DFT results

According to r²SCAN+rVV10, a (100)-oriented surface of ScF3 (Pm-3m) has a surface energy of 0.74 J/m². According to DFT (r2SCAN), a (121)-oriented surface of Dy3Ag4Ge4 (Immm) has a surface energy of 1.07 J/m². According to r²SCAN+rVV10, a (0001)-oriented surface of Na2CoIrS4 (P-3m1) (spin-unpolarized) has a surface energy of 0.88 J/m². At the DFT (r2SCAN) level, a (10-11)-oriented surface of KNi12B6 (R-3m) (spin-unpolarized) shows a surface energy of 1.86 J/m². According to DFT (r2SCAN), a (311)-oriented surface of double perovskite Ba2ScSbO6 has a surface energy of 1.46 J/m². According to r²SCAN+rVV10, the (0001) surface of PbCdI3 (P-3m1) has a surface energy of 0.10 J/m². At the DFT (PBE) level, a (101)-oriented surface of ScGa2 (Imma) shows a surface energy of 1.27 J/m². At the DFT (r2SCAN) level, a (11-22)-oriented surface of AcAlSi (P-6m2) shows a surface energy of 0.99 J/m². According to r²SCAN+rVV10, a (101)-oriented surface of YSbS (I4/mmm) has a surface energy of 0.60 J/m². At the DFT (PBE) level, the (021) surface of C49 HfSi2 (Cmcm) shows a surface energy of 1.34 J/m². According to DFT (PBE), a (111)-oriented surface of Ni2ZrSb (Fm-3m) (spin-unpolarized) has a surface energy of 0.99 J/m². At the r²SCAN+rVV10 level, a (10-11)-oriented surface of BaAuP (P63/mmc) shows a surface energy of 0.84 J/m². According to r²SCAN+rVV10, the (111) surface of cubic Rb3Sb (Fm-3m) (another cut) (remark: may be polar) has a surface energy of 0.35 J/m². According to r²SCAN+rVV10, a (11-21)-oriented surface of ThPt3Al2 (P6/mmm) has a surface energy of 1.66 J/m². According to r²SCAN+rVV10, a (112)-oriented surface of Rb2YbI2Cl2 (I4/mmm) has a surface energy of 0.44 J/m². According to DFT (r2SCAN), a (012)-oriented surface of WCoP (Pnma) (spin-unpolarized) has a surface energy of 2.32 J/m².